PET-OMAD-S (machine-learned potential) run on Ca5PdAu4(110) surface [P4/mmm], 5.0 Å film finished: surface energy γ = 0.58 J m⁻²